First-principles data

amorphous SiO2 with 4.1 OH/nm², reaction O-H* + Si3H8 → O-SiH(SiH3)2* + H2, 1.45 nm² periodic slab model
functional: r²SCAN+rVV10
remark: one patch of a glass that a learned potential made; the slab has a lower form
H-H separation at the saddle point (bond formed in the reaction): 1.04 Å
dTS(Si–O) of the bond formed in the reaction: 1.82 Å
dTS(O–H) of the bond cleaved in the reaction: 1.18 Å
dTS(Si–H) of the bond cleaved in the reaction: 1.75 Å
TS imaginary frequency (lower bound): 1019 cm^-1
zero-point energy correction to the transition-state energy relative to the separated reactants: -0.12 eV